Computed values

r2SCAN meta-GGA gives Mn hopping between interstitial positions in β-gallium oxide (C2/m, monoclinic) (path: the lowest for long-range travel along one line, charge +3) (remark: a rival form or path lies close; not checked against measurements) a volume of migration, defined as +∂E_m/∂p of -1.3 Å³. scalar-relativistic Hartree-Fock gives an isolated pair of neutral W and Re atoms (lowest electronic state found, spin-unrestricted) (remark: unlike r2SCAN's) a number of unpaired electrons (n_α − n_β) at r = 0.6 Å of 3. transition-state theory on r²SCAN+rVV10 predicts that the reaction AcOH → OAc* + H* (by O-H scission; AcOH = acetic acid) on clean Co(0001) (supercell area 0.84 nm², p_gas = 10 Pa) (remark: this method missed its lab check on sticking probabilities) has an E_a(from adsorbed state, 250 °C) in the Arrhenius rate law of 0.10 eV, a log10 of the frequency factor for reaction of the adsorbed molecule in s⁻¹ at 250 °C of 12.6, a log k (base 10, k in s⁻¹) for the surface reaction from the adsorbed state at 250 °C of 11.7, a log10(k_rev/s⁻¹) at 250 °C of 2.7 and a log10 of the reactive sticking coefficient at 250 °C of 0.0. r²SCAN+rVV10 predicts that β-Si3N4(0001) (6.0 NH2/nm², 6.0 NH/nm²) after uptake of 2.7 HF/nm² (lateral cell area of 1.50 nm²) has a mean Bader charge before modification of surface Si bonded to 1 F of the added atoms of 3.22 e, a mean net atomic charge (Bader) after modification, surface Si with 1 added F neighbors of 3.26 e, an average backbond length to N before the modification for surface Si bound to 1 of the added F (intact backbonds only) of 1.723 Å and a mean interatomic distance along intact Si–N back bonds in the modified surface, for surface Si binding 1 added F of 1.706 Å. r²SCAN on r²SCAN+rVV10 geometries gives a surface O atom (bonded to H and Ga, and to Hf of the adsorbate; 0.7 Å below the adsorbate-free surface's top heavy atom) beside intact adsorbed HfCl4 on amorphous InGaZnO4 bearing 6.9 OH groups per square nanometer (coverage 0.86 × 10¹⁴ cm⁻²) (remark: one small patch, and a learned potential made the glass; the surface is metastable, as it has a lower form; a bond of the surface opens) an initial-state Bader charge of O (no core hole) of -1.35 e and a Bader charge on O in the core-hole state, including the charge of the hole of -0.84 e. scalar-relativistic r²SCAN predicts that the Ca–Sc pair (neutral atoms, isolated) (spin-polarized (unrestricted), lowest state found) has an expectation value of the total spin-squared operator S² at r = 0.2 Å of 0.79, an expectation value of the total spin-squared operator S² at r = 0.25 Å of 3.75, an expectation value of the total spin-squared operator S² at r = 0.3 Å of 3.75, an expectation value of the total spin-squared operator S² at r = 0.35 Å of 3.75, an expectation value of the total spin-squared operator S² at r = 0.4 Å of 0.76 and an expectation value of the total spin-squared operator S² at r = 0.45 Å of 0.76. r²SCAN-D4/SMD//B3LYP-D4 with no outer waters and a literature proton hydration energy predicts that the aqueous half-reaction [MoF5(OH)]⁻ + e⁻ ⇌ [MoF5(OH)]²⁻ (remark: the same calculation in ωB97M-V/SMD missed its lab check; the method's mean absolute error on like measurements is 0.26 V) has a standard reduction potential on the SHE scale of -0.26 V. r²SCAN+rVV10 predicts that an unsupported (110) nanosheet comprising 6 cationic layers of t-Hf0.5Zr0.5O2 (P42/nmc) (indices in the a, b, c = 3.6, 3.6, 5.2 Å setting, Hf/Zr alternating plane by plane, after adsorption of 2 NH3 per side per 26 Å² cell) (remark: not checked against measurements; it may have no barrier to the lower form; only metastable) has a surface energy γ (mean of both faces, relative to the crystal and free NH3 at 0 K) of 0.95 J/m^2, an energy with respect to the bulk monoclinic (P21/c) phase and isolated NH3 at 0 K of 354.7 meV per cation, a ΔE_ads per NH3 vs. the bare slab (exothermic if negative) of -1.015 eV and an E_rel with respect to the lowest minimum located for this film of 148 meV per cation. LAK on r²SCAN geometries gives a Zn atom (bonded to 4 O; 3.82 Å from the defect) at interstitial H (charge -1; as a hydroxyl; nearest metals Zn at 2.2 Å, Zn at 2.4 Å, Zn at 2.4 Å, Ga at 2.6 Å and In at 2.9 Å) in amorphous indium gallium zinc oxide with an atomic ratio of In:Ga:Zn = 1:1:4 (remark: such values missed their lab check; a learned potential made the glass; it may ionize in a larger cell; metals trap two of the electrons, and in HSE06 such forms are almost never as stable as charge +1; the sign means little, as η is near 1) a nuclear quadrupole coupling constant C_Q of ⁶⁷Zn of 24.2 MHz. harmonic transition-state theory on RPBE//rev-vdW-DF2 predicts that the decomposition SiHF3* → SiHF2* + F* over MnP-structured RhSi (011), Si termination, axes b < a < c (remark: only an estimate, as no saddle converged) has a lg(k_rev/s⁻¹) at 300 °C, site-normalised, unit coverages of 4.0 and a log10 of the reactive sticking coefficient at 300 °C of -6.4. r²SCAN-D4//ωB97X-D3(BJ) gives the dipolar dissociation (DD) channel e⁻ + GaO(OH) → O⁻ + [Ga(OH)]⁺ + e⁻ (gas phase) (remark: not checked against measurements) a thermochemical onset at 0 K of 11.39 eV. r2SCAN meta-GGA gives a Si dangling bond (backed by three O) with added Cl near the interface of nitrided SiO2 on Si(001) (5.9 Å from interface 1 on the amorphous SiO2 side) (remark: one site in one model; the site was built around H, so may be tight; a lower structure may be missing; not checked against measurements) a chlorine binding energy (positive when bound, relative to the free atom) for a charge-conserving reaction at q = 0 of 3.84 eV, a binding energy referenced to a single Cl atom in vacuum (p-type limit with E_F at the Si VBM, positive for exothermic binding) of 3.84 eV, a dissociation energy to release a free Cl atom with the Fermi level at midgap of Si (positive if bound) of 3.84 eV and a binding energy E_b with respect to a free Cl atom (E_F at the Si CBM, E_b > 0 if bound) of 3.84 eV. r²SCAN+rVV10 predicts that a Ru atom (in C8H8O2Ru; bonded to 6 C, and to 2 W of the surface) of reacted tricarbonyl(1,3-cyclohexadiene)ruthenium (split into C8H8O2Ru (on W) and CO (on W)) on clean W(110) (coverage 0.88 × 10¹⁴ cm⁻²) (remark: other products may be lower) has a minimum bond distance r_min(Ru–C) of 2.02 Å, a longest Ru–C bond length of 2.38 Å, a d_min(Ru_ads–W_surf) of 2.52 Å, a maximum bond length r_max(Ru–W_surf) of 2.81 Å and a perpendicular height above the outermost heavy atom of the adsorbate-free substrate of 2.1 Å. r2SCAN meta-GGA predicts that an O atom (neighbours In at 2.10 Å (which has 4 O), Zn at 2.13 Å (5 O), In at 2.27 Å (6 O), In at 2.29 Å (4 O); 3.31 Å from the defect) at an O vacancy holding one H (charge 0; as H on metal; the missing O was bonded to 2 In, 1 Ga and 1 Zn; nearest metals Zn at 1.9 Å, In at 1.9 Å, Zn at 2.7 Å, In at 2.7 Å and In at 3.5 Å) in amorphous In-Ga-Zn oxide (In:Ga:Zn = 4:1:1) (remark: a learned potential made the glass; it may ionize in a larger cell; this form is never the stable one in HSE06) has a l = 0 component of the spin population in the atom's PAW augmentation sphere of 0.007 electrons and a p-projected spin density integrated over the atomic PAW sphere of 0.049 electrons. ωB97X-D3(BJ) gives gaseous InH2F⁺ (doublet, rearranged, cation of: fluorodihydridoindium) a zero-point energy E_ZP of 0.382 eV. r2SCAN meta-GGA predicts that a Ga atom (neighbours O at 1.85, 1.87 and 1.89 Å; nearest metal In at 2.91 Å; 1.8 Å from the defect) with the most spin in its sphere at an O vacancy (charge +1; the missing O was bonded to 1 In and 2 Ga; nearest metals Ga at 1.8 Å, Ga at 2.0 Å, In at 2.3 Å, In at 3.3 Å and Ga at 3.5 Å) in non-crystalline In-Ga oxide of metal composition In:Ga = 1:2 (remark: not checked against measurements; a learned potential made the glass; it may ionize in a larger cell; this method's Ga and In couplings were 30 to 70% too small in two measured radicals; the isotropic part lacks core polarization; this form is never the stable one in HSE06) has a ⁶⁹Ga isotropic HFC constant of 2445 MHz, a ⁶⁹Ga principal hyperfine coupling (smallest in magnitude) of 2386 MHz, a principal ⁶⁹Ga HFCC (middle in magnitude) of 2389 MHz and a largest-magnitude ⁶⁹Ga A-tensor principal component of 2559 MHz.